DFT results

Within r2SCAN+rVV10 with HSE06 band edges, Fm-3m KCl(100)/P63/mmc MoTe2(0001) is found to have a VBO (KCl relative to MoTe2) of -2.25 eV and a CBO (KCl relative to MoTe2) of 3.13 eV.

Pn-3m SiC2N4(100)/I4/mmm Ca4Sb2O(001) was studied in r2SCAN+rVV10 with HSE06 band edges, where its VBO (SiC2N4 relative to Ca4Sb2O) equals -4.32 eV and its CBO (SiC2N4 relative to Ca4Sb2O) equals -0.125 eV.

Within r2SCAN+rVV10 with HSE06 band edges, Pm-3m CsCl(110) on P-421m BaS3(001) is found to have a VBO (CsCl relative to BaS3) of -0.216 eV and a CBO (CsCl relative to BaS3) of 3.92 eV.

Within r2SCAN+rVV10 with HSE06 band edges, Ibam SiS2(010)/Fd-3m Ge(110), fit 4 is found to have a VBO (SiS2 relative to Ge) of -2.40 eV and a CBO (SiS2 relative to Ge) of 0.801 eV.

Within r2SCAN+rVV10 with HSE06 band edges, Fm-3m BaSe(100) on P-4m2 Ga2AsP(100) [zincblende (110)] is found to have a VBO (BaSe relative to Ga2AsP) of -0.858 eV and a CBO (BaSe relative to Ga2AsP) of 0.0494 eV.

P4/nmm SnO(001)/Fm-3m KBr(100) was studied in r2SCAN+rVV10 with HSE06 band edges, where its VBO (SnO relative to KBr) equals 2.38 eV and its CBO (SnO relative to KBr) equals -2.89 eV.

Fd-3m Si(100)/Fm-3m Ar(100) was studied in r2SCAN+rVV10 with HSE06 band edges, where its VBO (Si relative to Ar) equals 5.87 eV and its CBO (Si relative to Ar) equals -3.42 eV.

Within r2SCAN+rVV10 with HSE06 band edges, Ia-3 Sc2O3(110)/Ia-3 In2O3(110) is found to have a VBO (Sc2O3 relative to In2O3) of -0.217 eV and a CBO (Sc2O3 relative to In2O3) of 2.87 eV.

Within r2SCAN+rVV10 with HSE06 band edges, Cmcm BaPdS2(110)/Cmcm YBO3(100) is found to have a VBO (BaPdS2 relative to YBO3) of 2.27 eV and a CBO (BaPdS2 relative to YBO3) of -3.64 eV.

Pm-3m Ca3BiN(100)/R-3c AlF3(01-12), fit 3 was studied in r2SCAN+rVV10 with HSE06 band edges, where its VBO (Ca3BiN relative to AlF3) equals 8.71 eV and its CBO (Ca3BiN relative to AlF3) equals -1.32 eV.

P41212 MgAs4(100)/P63/mmc WS2(0001) was studied in r2SCAN+rVV10 with HSE06 band edges, where its VBO (MgAs4 relative to WS2) equals 0.333 eV and its CBO (MgAs4 relative to WS2) equals 0.232 eV.

Within r2SCAN+rVV10 with HSE06 band edges, Pm-3m SrTiO3(100)/Pnma CuSbS2(001) is found to have a VBO (SrTiO3 relative to CuSbS2) of -0.138 eV and a CBO (SrTiO3 relative to CuSbS2) of 1.56 eV.

Within r2SCAN+rVV10 with HSE06 band edges, R-3m KLuS2(0001)/Pm-3m KZnF3(100), fit 2 is found to have a VBO (KLuS2 relative to KZnF3) of 3.48 eV and a CBO (KLuS2 relative to KZnF3) of 0.383 eV.

R-3m KDyS2(10-14)/P4mm BaTiO3(110), fit 2 was studied in r2SCAN+rVV10 with HSE06 band edges (remark: 4f levels left out), where its VBO (KDyS2 relative to BaTiO3) equals 2.21 eV and its CBO (KDyS2 relative to BaTiO3) equals 2.09 eV.

P21/c La2SiO5(100)/R-3c AlF3(10-14), fit 2 was studied in r2SCAN+rVV10 with HSE06 band edges, where its VBO (La2SiO5 relative to AlF3) equals 4.76 eV and its CBO (La2SiO5 relative to AlF3) equals 0.255 eV.

I-42d ZnSnSb2(100)/P21/c TaON(11-1) was studied in r2SCAN+rVV10 with HSE06 band edges, where its VBO (ZnSnSb2 relative to TaON) equals 2.81 eV and its CBO (ZnSnSb2 relative to TaON) equals 0.0995 eV.

I-42d CuBSe2(101) on Fm-3m SrO(100), fit 2 was studied in r2SCAN+rVV10 with HSE06 band edges, where its VBO (CuBSe2 relative to SrO) equals 1.25 eV and its CBO (CuBSe2 relative to SrO) equals -1.18 eV.

Pm-3m Rb3AuO(110)/I4mm BaSrTi2O6(100) [perovskite (110)] was studied in r2SCAN+rVV10 with HSE06 band edges, where its VBO (Rb3AuO relative to BaSrTi2O6) equals 2.65 eV and its CBO (Rb3AuO relative to BaSrTi2O6) equals 0.316 eV.

Within r2SCAN+rVV10 with HSE06 band edges, Ibam SiSe2(100)/P42/m La2Pd2O5(110) is found to have a VBO (SiSe2 relative to La2Pd2O5) of -1.75 eV and a CBO (SiSe2 relative to La2Pd2O5) of -1.96 eV.

Within r2SCAN+rVV10 with HSE06 band edges, Fm-3m PbS(100) on P4/nmm BiOF(001) is found to have a VBO (PbS relative to BiOF) of 3.17 eV and a CBO (PbS relative to BiOF) of -0.595 eV.

Within r2SCAN+rVV10 with HSE06 band edges, P63/mmc BaNiO3(11-20)/Fm-3m SrTe(100) is found to have a VBO (BaNiO3 relative to SrTe) of -2.76 eV and a CBO (BaNiO3 relative to SrTe) of -1.76 eV.

Within r2SCAN+rVV10 with HSE06 band edges, Fdd2 Sr3P4(100)/Pnma LaLuO3(100) is found to have a VBO (Sr3P4 relative to LaLuO3) of 3.18 eV and a CBO (Sr3P4 relative to LaLuO3) of -1.88 eV.

I-42m Ag2BaGeS4(110)/I-42d CuGaS2(110) was studied in r2SCAN+rVV10 with HSE06 band edges, where its VBO (Ag2BaGeS4 relative to CuGaS2) equals 0.438 eV and its CBO (Ag2BaGeS4 relative to CuGaS2) equals -0.120 eV.

Within r2SCAN+rVV10 with HSE06 band edges, F-43m BeTe(110) on Fd-3m Si(110) is found to have a VBO (BeTe relative to Si) of -0.332 eV and a CBO (BeTe relative to Si) of 0.936 eV.

Pnnm RuSb2(010) on R-3m GeSb2Te4(0001) was studied in r2SCAN+rVV10 with HSE06 band edges, where its VBO (RuSb2 relative to GeSb2Te4) equals -0.508 eV and its CBO (RuSb2 relative to GeSb2Te4) equals -0.214 eV.

Within r2SCAN+rVV10 with HSE06 band edges, Fm-3m GeTe(100) on I-42m Cu2CdGeSe4(001) is found to have a VBO (GeTe relative to Cu2CdGeSe4) of 0.767 eV and a CBO (GeTe relative to Cu2CdGeSe4) of 0.221 eV.

P-4m2 AlGaAs2(001) [zincblende (100)]/Pbca PdS2(001) was studied in r2SCAN+rVV10 with HSE06 band edges, where its VBO (AlGaAs2 relative to PdS2) equals 0.462 eV and its CBO (AlGaAs2 relative to PdS2) equals 1.31 eV.

F-43m AlP(110)/I-42d CuInS2(110) was studied in r2SCAN+rVV10 with HSE06 band edges, where its VBO (AlP relative to CuInS2) equals -0.424 eV and its CBO (AlP relative to CuInS2) equals 0.653 eV.

P63/mmc CuScO2(11-20)/I-42d AgAlS2(101) was studied in r2SCAN+rVV10 with HSE06 band edges, where its VBO (CuScO2 relative to AgAlS2) equals 0.0907 eV and its CBO (CuScO2 relative to AgAlS2) equals 0.551 eV.

P-3m1 BaMg2P2(0001)/P63/mmc MoSe2(0001), fit 2 was studied in r2SCAN+rVV10 with HSE06 band edges, where its VBO (BaMg2P2 relative to MoSe2) equals 0.741 eV and its CBO (BaMg2P2 relative to MoSe2) equals 1.10 eV.

Within r2SCAN+rVV10 with HSE06 band edges, P63mc CdS(11-20) on Ibam Ba2ZnAs2(010) is found to have a VBO (CdS relative to Ba2ZnAs2) of -0.700 eV and a CBO (CdS relative to Ba2ZnAs2) of 0.375 eV.

Within r2SCAN+rVV10 with HSE06 band edges, Pnma BaCO3(101)/F-43m AlP(100) is found to have a VBO (BaCO3 relative to AlP) of -3.09 eV and a CBO (BaCO3 relative to AlP) of 0.909 eV.